DFT results

Within PBE, Ga6P5As (space group Cm, No. 8) (remark: doubtful: it includes the strain energy of another functional's geometry) is found to have a formation energy of -0.38 eV/atom.

PtPdTe4 (space group P2/m, No. 10) was studied in PBEsol, where its formation energy equals -0.39 eV/atom.